First-principles data

Within HSE06 (relaxed in HSE06), low-density amorphous InGaZnO4 (mass density 5.24 g/cm³) containing an H_i defect (remark: a learned potential made the glass; not checked against measurements; in r2SCAN it would probably ionise first at some sites) is found to have a σ(E_a,min) over sites for a single metal-to-metal H hop, q = -1 of 0.25 eV.